Simulation summary

Compound & Space group & Case & Method & Calculated band gap [eV] \\
\hline
Zr$_2$Nb$_2$CO$_3$ & Cmmm & using the Zr$_2$Nb$_2$CN$_3$ cell parameters & PBEsol+DMFT & 0.0 \\